Calculated properties

When Ba3Pt2Sn7 in Cmmm is calculated with DFT (r2SCAN), the ε2^inter(3 eV) is 13 and the ε2^inter(5 eV) is 5.7.

We ran DFT (r2SCAN) on LiMg2Ga in Fm-3m and found that its ε2^inter(3 eV) is 14 and its ε2^inter(5 eV) is 2.0.

We ran DFT (r2SCAN) on Ca2Pt4ZnGe3 in P-4m2 and found that its ε2^inter(0.5 eV) is 78, its ε2^inter(0.75 eV) is 50, its ε2^inter(1 eV) is 31, its ε2^inter(1.25 eV) is 23, its ε2^inter(1.5 eV) is 18 and its ε2^inter(2 eV) is 11.

When Ba2SrPt7B2 in R-3m is calculated with DFT (r2SCAN), the ε2^inter(0.5 eV) is 45, the ε2^inter(0.75 eV) is 41, the ε2^inter(1 eV) is 46, the ε2^inter(1.25 eV) is 38, the ε2^inter(1.5 eV) is 23 and the ε2^inter(2 eV) is 15.

We ran DFT (r2SCAN) on ordered Hf0.4Zr0.6 in C2/c and found that its ε2^inter(0.5 eV) is 30, its ε2^inter(0.75 eV) is 52, its ε2^inter(1 eV) is 42, its ε2^inter(1.25 eV) is 33, its ε2^inter(1.5 eV) is 34 and its ε2^inter(2 eV) is 29.

We ran DFT (r2SCAN) on MgCu3P2 in C2/m and found that its ε2^inter(3 eV) is 15 and its ε2^inter(5 eV) is 8.9.

When YSnGe in Cmcm is calculated with DFT (r2SCAN), the ε2^inter(3 eV) is 17 and the ε2^inter(5 eV) is 9.1.

We ran DFT (r2SCAN) on Sr2Pt4ZnIn3 in P-4m2 and found that its ε2^inter(0.5 eV) is 66, its ε2^inter(0.75 eV) is 49, its ε2^inter(1 eV) is 33, its ε2^inter(1.25 eV) is 23, its ε2^inter(1.5 eV) is 20 and its ε2^inter(2 eV) is 13.

We ran DFT (r2SCAN) on MgAu3Al2 in P4/mmm and found that its ε2^inter(3 eV) is 6.1 and its ε2^inter(5 eV) is 2.8.

We ran DFT (r2SCAN) on AgGa3Al in Pmma and found that its ε2^inter(0.5 eV) is 178, its ε2^inter(0.75 eV) is 102, its ε2^inter(1 eV) is 78, its ε2^inter(1.25 eV) is 58, its ε2^inter(1.5 eV) is 47 and its ε2^inter(2 eV) is 29.

When TiPt8Zn2 in C2/m is calculated with DFT (r2SCAN), the ε2^inter(0.5 eV) is 81, the ε2^inter(0.75 eV) is 62, the ε2^inter(1 eV) is 51, the ε2^inter(1.25 eV) is 47, the ε2^inter(1.5 eV) is 38 and the ε2^inter(2 eV) is 34.

When Pd5Te7 in C2/m is calculated with DFT (r2SCAN), the ε2^inter(3 eV) is 6.7 and the ε2^inter(5 eV) is 5.5.

We ran DFT (r2SCAN) on Ba4Cu3Ga in Pmm2 and found that its ε2^inter(3 eV) is 7.4 and its ε2^inter(5 eV) is 3.2.

When MgAg3Zn3 in P63/m is calculated with DFT (r2SCAN), the ε2^inter(0.5 eV) is 66, the ε2^inter(0.75 eV) is 48, the ε2^inter(1 eV) is 67, the ε2^inter(1.25 eV) is 31, the ε2^inter(1.5 eV) is 17 and the ε2^inter(2 eV) is 8.3.

We ran DFT (r2SCAN) on MgPtSn2 in Cmcm and found that its ε2^inter(0.5 eV) is 29, its ε2^inter(0.75 eV) is 45, its ε2^inter(1 eV) is 45, its ε2^inter(1.25 eV) is 45, its ε2^inter(1.5 eV) is 34 and its ε2^inter(2 eV) is 26.

When C14 YOs2 in P63/mmc is calculated with DFT (r2SCAN), the ε2^inter(3 eV) is 18 and the ε2^inter(5 eV) is 11.

When Ca3Pd2Zn7 in R-3m is calculated with DFT (r2SCAN), the ε2^inter(3 eV) is 5.4 and the ε2^inter(5 eV) is 4.7.

We ran DFT (r2SCAN) on Sc2Rh4GaGe in P4/mmm and found that its ε2^inter(0.5 eV) is 19, its ε2^inter(0.75 eV) is 12, its ε2^inter(1 eV) is 14, its ε2^inter(1.25 eV) is 17, its ε2^inter(1.5 eV) is 21 and its ε2^inter(2 eV) is 19.

We ran DFT (r2SCAN) on TaIr3Ga2 in P4/mmm and found that its ε2^inter(0.5 eV) is 18, its ε2^inter(0.75 eV) is 12, its ε2^inter(1 eV) is 9.2, its ε2^inter(1.25 eV) is 11, its ε2^inter(1.5 eV) is 15 and its ε2^inter(2 eV) is 21.

We ran DFT (r2SCAN) on Hf2Pd3Cu2 in C2/m and found that its ε2^inter(0.5 eV) is 23, its ε2^inter(0.75 eV) is 33, its ε2^inter(1 eV) is 24, its ε2^inter(1.25 eV) is 27, its ε2^inter(1.5 eV) is 22 and its ε2^inter(2 eV) is 19.

We ran DFT (r2SCAN) on Y2RhIn3 in Pmm2 and found that its ε2^inter(0.5 eV) is 70, its ε2^inter(0.75 eV) is 36, its ε2^inter(1 eV) is 25, its ε2^inter(1.25 eV) is 23, its ε2^inter(1.5 eV) is 22 and its ε2^inter(2 eV) is 16.

When Zr6Ru5Ir in Immm is calculated with DFT (r2SCAN), the ε2^inter(0.5 eV) is 54, the ε2^inter(0.75 eV) is 39, the ε2^inter(1 eV) is 29, the ε2^inter(1.25 eV) is 26, the ε2^inter(1.5 eV) is 26 and the ε2^inter(2 eV) is 19.

We ran r2SCAN+rVV10 on LaRh4Bi12 in Im-3 and found that its ε2^inter(3 eV) is 16 and its ε2^inter(5 eV) is 6.6.

When Ba3Ga2Ge3 in Cmcm is calculated with DFT (r2SCAN), the ε2^inter(0.5 eV) is 24, the ε2^inter(0.75 eV) is 16, the ε2^inter(1 eV) is 13, the ε2^inter(1.25 eV) is 15, the ε2^inter(1.5 eV) is 16 and the ε2^inter(2 eV) is 17.